First-principles data

According to PBEsol, the densely packed, square-faceted A step on the (111) facet of cobalt (Co) (space group Fm-3m) (no reconstruction, monolayer-high, from the (557) vicinal surface with 12.0 Å wide terraces) has a lowering of the step energy by relaxation (per period) of 22 meV, a number of missing neighbours per period (within 2.94 Å, beyond the terraces') of 2, a step period of 2.45 Å and a step height of 2.00 Å.